DFT results

At the rVV10 level, Pt3Se4Te2 in P3m1 (-0.8% uniaxial strain along [11-20]) shows a volume of 23.2 Å³/atom. According to LDA, Ba4Hf3PbO12 in P4/mmm has a volume of 14.3 Å³/atom. At the HSE06 level, CaAg4P2 in R-3m shows a volume of 19.0 Å³/atom. At the MACE-MPA-0 (machine-learned potential) level, CaAuZn2Sn in I4mm shows a volume of 22.0 Å³/atom.